Simulation summary

ordered ZnS0.4Te0.6 (R3m); HSEsol; theoretical band-gap energy: 1.17 eV
RuPt (Pmma); HSE06 hybrid DFT; theoretical band-gap energy: 0.00 eV
ordered InP0.4Sb0.6 (Imm2); DFT (PBEsol) (remark: without LO-TO splitting); maximum zone-center phonon frequency (no LO-TO splitting): 312 cm^-1
InAl2P2Sb (I-4m2); SCAN; formation energy per atom: -0.38 eV atom⁻¹
Sr2TiAlO6 (Fm-3m); MACE-MPA-0 (machine-learned potential); polycrystalline longitudinal elastic wave velocity v_l: 7.220 km/s; transverse acoustic velocity v_T in polycrystalline form: 3.954 km/s; Debye temperature (elastic): 576.4 K
Ca4GeS5 (I4); HISS+SOC; theoretical minimum vertical band gap: 3.696 eV; directionally averaged hole effective mass (harmonic mean): 0.746 mₑ
Cs2CaCl2I2 (I4/mmm); DFT (PBEsol); shear modulus (VRH average): 7.12 GPa; polycrystalline Young's modulus (Hill): 18.61 GPa; elastic stiffness coefficient c11: 38.45 GPa; elastic stiffness coefficient c12: 12.17 GPa; elastic stiffness coefficient c13: 5.15 GPa
TaMo5 (P2/m), +1% uniaxial strain along [100]; HSE06 hybrid DFT; theoretical band-gap energy: 0.00 eV
Ti2MoWGe4Si4 (C222); DFT (PBEsol); theoretical band-gap energy: 0.00 eV
YAu2In (Fm-3m), on the lattice of ZrAu2In; vdW-DF2; lowest optical-branch frequency at the BZ center (negative for an imaginary mode): 78.86 cm^-1
Hf2InAl (I-4m2); MACE-MPA-0 (machine-learned potential); elastic stiffness coefficient c44: 54.72 GPa; Poisson's ratio (Hill): 0.316
MoPtNi2 (Pmm2); WC (remark: doubtful: it includes the strain energy of another functional's geometry); formation energy per atom: -0.16 eV atom⁻¹